A surface Si atom (bonded to 3 Si, and to Hf of the adsorbate; 0.2 Å above the adsorbate-free surface's top heavy atom) beside the adsorbed product of the step Si-H* + Hf(NEt2)4 → Si-Hf(NEt2)3* + HNEt2 on 2×1-reconstructed Si(100) slab with both atoms of every dimer singly H-terminated (adsorbed at an areal density of 0.85/nm²) was studied in r2SCAN on r2SCAN+rVV10 geometries (remark: the product may have lower forms), where its Bader charge on Si in the ground state equals -0.25 e and its Si Bader charge (core-hole state, incl. hole charge) equals -1.35 e.

Within r2SCAN on r2SCAN+rVV10 geometries, a surface Si atom (bonded to 3 Co and 3 Si, and to O of the adsorbate; 0.1 Å below the adsorbate-free surface's top heavy atom) beside intact adsorbed EtOH on uncovered (111) face of CoSi2 with a terminal silicon–cobalt–silicon trilayer (adsorbed at an areal density of 0.91/nm²) is found to have a Bader charge on Si in the ground state of 0.88 e and a Si Bader charge (core-hole state, incl. hole charge) of 0.04 e.

A Si atom (in SiH; bonded to H, and to 2 Ru of the surface) of reacted SiH2I2 (split into SiH (on Ru), H (on Ru), I (on Ru) and I (on Al and Ru)) on clean (110)-oriented RuAl surface (adsorbed at an areal density of 1.00/nm²) was studied in r2SCAN on r2SCAN+rVV10 geometries (remark: other products may be lower), where its Bader charge on Si in the ground state equals 1.20 e, its Si Bader charge (core-hole state, incl. hole charge) equals 0.02 e and its increase in the adsorbate's Bader electron population with the core hole (an overestimate of the charge transfer) equals 1.82.

Within r2SCAN on r2SCAN+rVV10 geometries, a surface Si atom (bonded to 6 Ni and Si; 1.7 Å below the surface's top heavy atom; one of 8 alike) of bare NiSi(010), in the setting Pnma, whose b is the shortest axis (remark: the thin slab distorts; the surface is metastable, as it has a lower form) is found to have a Bader charge on Si in the ground state of 0.82 e, a Si Bader charge (core-hole state, incl. hole charge) of -0.22 e and an initial-state Si 2p3/2 CLS range over like atoms (max − min) of 0.10 eV.